| Compound | Space group | System | Functional | Remark | Result |
|---|---|---|---|---|---|
| antipolar orthorhombic (Pbca) ZrO2 with Ba on 3.12% of the cation sites and compensating vacancies on 1.56% of the O sites | - | clamped to the polar phase's (111) plane at 0% biaxial strain, in its own lowest orientation, one quasi-random Zr31BaO63 cell | r²SCAN+rVV10 | - | volume per cation site 34.17 Å³; mean in-plane stress (positive if tensile) 1.3 GPa |
| α-La₃Al₁₁ | - | r2SCAN-relaxed structure, a < b < c | r²SCAN+SOC + Boltzmann transport with a constant relaxation time | the same calculation in r2SCAN missed its lab check on Hall coefficients for a constant mean free path; the mean Hall coefficient's sign depends on the scattering that is assumed | ordinary weak-field Hall coefficient at 295 K (negative if electron-like) (field along a) -2.46 ×10⁻¹⁰ m³/C; ordinary weak-field Hall coefficient at 295 K (negative if electron-like) (field along b) 1.68 ×10⁻¹⁰ m³/C; ordinary weak-field Hall coefficient at 295 K (negative if electron-like) (field along c) 0.826 ×10⁻¹⁰ m³/C; ordinary weak-field Hall coefficient at 295 K (negative if electron-like) (averaged over directions) 0.016 ×10⁻¹⁰ m³/C |
| titanium-doped Hf₀.₅Zr₀.₅O₂ in the polar Pca2_1 phase, Ti on 6.25% of cation sites | - | (001) film, in-plane biaxial strain 0%, a single quasi-random Hf₁₅Zr₁₅Ti₂O₆₄ configuration | HSE06 on r²SCAN+rVV10 geometries | not checked against measurements | computed band gap (counting any defect levels) 4.7 eV |
| the gas-phase dissociative electron attachment e⁻ + CrO2 → CrO + O⁻ | - | - | B2GP-PLYP-D3(BJ)//ωB97X-D3(BJ) | not checked against measurements; the double hybrid and the other functionals disagree; spin-contaminated | thermochemical threshold energy at 0 K 4.67 eV |
| arsenic–yttrium neutral-atom pair in isolation | - | lowest-energy electronic solution found, head-on encounter, energy as E_CM | scalar-relativistic MP2 | not checked against measurements | distance of closest approach (at 3000 eV) 0.4368 Å |
| the gas-phase reaction SiF2Cl2 → SiF2Cl + Cl | - | - | ωB97M(2)//PBE0-D3(BJ) | - | bond dissociation enthalpy at 298 K 480.6 kJ/mol |
| SiH₂Cl₂ adsorption on GaN(0001) covered by OH on 0.75 and H₂O on 0.25 of the top Ga atoms | - | adsorbed without dissociation, 0.95/nm² | r²SCAN+rVV10 | the slab has an unscreened polarization field; the surface is metastable, as it has a lower form; at best metastable, as a reacted form is lower in r2SCAN+rVV10; a bond of the surface opens | shortest bond from adsorbate Si to surface O 1.84 Å; shortest hydrogen bond (O-H···Cl, from the surface's H to the acceptor) 2.17 Å; largest change in Si-Cl bond length on adsorption 0.252 Å; largest change in Si-H bond length on adsorption 0.043 Å |
| gaseous GeBr3⁻ | - | singlet, anion of: tribromogermyl radical | ωB97X-D3(BJ) | - | Hirshfeld charge on the Ge atom 0.05 e; Hirshfeld charge on each Br atom -0.35 e |
| the aqueous cleavage of the Zn-O bond of Zn(OH)(H2O)2-OGa(OH)2(H2O) (a cluster model of an oxide of In, Ga, Zn or Sn, such as IGZO or ITO) by water | - | 3 further explicit waters, in pure water, hydrolysis | ωB97M-V/C-PCM//B3LYP-D4 | this method missed its lab check; the metal has fewer neighbors than in many solids, so may react far more easily than its film; the metal may hold too few waters; ωB97M-V's barriers on metals are below measured ones; forms with a further bridge, which can be much lower, were left out | Gibbs energy barrier at 25 °C (largest rise from the reactants or any minimum reached first) 38.3 kJ/mol; log10 of the Eyring rate per bond in s⁻¹ (25 °C, in pure water) 6.1 |
| the gas-phase ion-pair formation e⁻ + SnS2 → SnS⁺ + S⁻ + e⁻ | - | - | r²SCAN-D4//ωB97X-D3(BJ) | not checked against measurements | thermochemical threshold energy at 0 K 9.57 eV |
| intralayer W interstitial in freestanding monolayer 2H-WSe₂ under 2% biaxial tensile strain | - | - | r²SCAN+rVV10 | the same atoms are lower as another defect; such values missed their lab check | transition level above valence band (+1/0) 0.37 eV; transition level below conduction band (+1/0) 1.08 eV; transition level relative to the vacuum level (+1/0) -5.07 eV; transition level above valence band (0/-1) 1.56 eV; transition level below conduction band (0/-1) -0.11 eV; transition level relative to the vacuum level (0/-1) -3.88 eV |
| hydroxylated ZrO₂(1̄11) in the monoclinic phase, with 4.5 bridging OH/nm² | - | full inhibitor layer of acetylacetone (enol) (bound by Hacac + OH* → C5H7O2* + H2O), 1.33 nm² surface unit cell, packing density 3.0 molecules/nm² | HSE06-D3(BJ)//r²SCAN+rVV10 | r2SCAN+rVV10 missed its lab check on layers' densities and losses | mean reaction energy per molecule -0.97 eV; reaction energy of putting back the most weakly held molecule -0.60 eV |
| 16.7 cation% Sc-doped layered hexagonal GaN (buckling suppressed, dopants filling complete columns parallel to c) | - | Ga₄₀Sc₈N₄₈ supercell, cell shape and volume relaxed to zero stress | r²SCAN+rVV10 | the same calculation in HSE06 missed its lab check | computed band gap (counting any defect levels) 2.0 eV |
| fluorosilicate glass (SiOF) with 7 atomic percent fluorine (model composition Si₃₆F₈O₆₈) | - | reaction Si-O + HCl → Si-Cl + H-O of one molecule with one Si-O bond, for the bond with the lowest-energy transition state found | r²SCAN on r²SCAN+rVV10 geometries | barely checked against measurements; the glass is a bond-switching model; probably about 0.2 eV too low, to judge by coupled cluster on molecules | activation barrier (from the molecule's lowest state beside the bond) 1.33 eV |
| H-transfer step from adsorbed COOH to the Mo(111) surface, COOH* → CO₂* + H* | - | - | r²SCAN+rVV10//rev-vdW-DF2 | not checked against measurements | reaction energy (each species adsorbed separately) -1.12 eV |
| gas-phase oxidative addition Ir(hfac)(CO)2 + H2 → IrH2(hfac)(CO)2 | - | hfac: hexafluoroacetylacetonate | PW6B95-D3(BJ)//ωB97X-D3(BJ) | the same calculation in ωB97M-V missed its lab check on transition metals' reaction enthalpies | reaction enthalpy at 298 K 3.6 kJ/mol |
| cubic In₂O₃ | - | N substituting for O (NO), charge 0, spin 1/2, about C1 symmetry, nucleus: O with 4 In at 2.11 to 2.27 Å, 2.88 Å from the atom with the most spin | r²SCAN on HSE06 geometries | - | net spin on the atom (in its Voronoi cell) 0.045 electrons |
| amorphous multicomponent oxide with In, Ga and Zn cations in a mole ratio of 2:3:1 | - | In atom (bonded to 5 O; 3.95 Å from the defect) at interstitial H (charge +1; as a hydroxyl; nearest metals Ga at 2.4 Å, In at 2.6 Å, In at 2.9 Å, Zn at 3.0 Å and Ga at 3.1 Å) | r2SCAN meta-GGA | such values missed their lab check, which had only other elements; a learned potential made the glass; includes a lasting rearrangement of the glass; the sign means little, as η is near 1 | quadrupole coupling C_Q of ¹¹⁵In -208 MHz; field-gradient asymmetry η 0.91 |
| dissociation of SiI₃N(C(CH₃)(NCH₃))(CH₃)* into SiI₂N(C(CH₃)(NCH₃))(CH₃)* and I* on Ni-terminated δ-Ni₂Si(100) (cell axes b < a < c) | - | - | harmonic transition-state theory on r²SCAN+rVV10//rev-vdW-DF2 | the same calculation in rev-vdW-DF2 missed its lab check on barriers; a lower, chelated state may have been missed | log10 of the forward rate constant in s⁻¹ (200 °C) 10.3; log10 of the forward rate constant in s⁻¹ (300 °C) 10.7; log10 of the forward rate constant in s⁻¹ (400 °C) 11.0 |
| interstitial H in amorphous In-Ga oxide (In:Ga = 3:1) | - | charge -1, with H bonded to In at 1.90 Å, In at 1.97 Å, and 2.40 Å from the nearest O | r2SCAN meta-GGA | a learned potential made the glass; this method's wavenumbers just missed their lab check | highest harmonic wavenumber of H 1283 cm-1; Bader charge of H -0.42 e |
| bare Ir(111) slab | - | reaction aniline → NHPh* + H* (by N-H scission), surface cell area 1.02 nm² | optB88-vdW//r²SCAN+rVV10 | not checked against measurements | reaction energy (from the separated reactants to the adsorbed products) -1.57 eV |
| Zr interstitial inside the layer of free-standing monolayer 1T-ZrS₂ | - | - | r²SCAN+rVV10+SOC | a carrier spreads over the cell; the same atoms are lower as another defect; such values missed their lab check | transition level above valence band (+1/0) 1.31 eV; transition level below conduction band (+1/0) 0.18 eV; transition level relative to the vacuum level (+1/0) -5.45 eV |
| W | Im3̄m, #229 | under [111] uniaxial compressive stress | r2SCAN meta-GGA | - | distance between the W-W neighbours that the load stretches most (at 10% compressive strain) 2.785 Å; distance between the W-W neighbours that the load stretches most (at 12% compressive strain) 2.795 Å; distance between the W-W neighbours that the load stretches most (at 14% compressive strain) 2.805 Å; distance between the W-W neighbours that the load stretches most (at 16% compressive strain) 2.817 Å |
| appearance of Cl⁺ from gaseous SiClI₂ under electron impact (co-products: SiI₂ + 2 e⁻) | - | - | r²SCAN-D4//ωB97X-D3(BJ) | not checked against measurements | thermochemical threshold energy at 0 K 16.22 eV |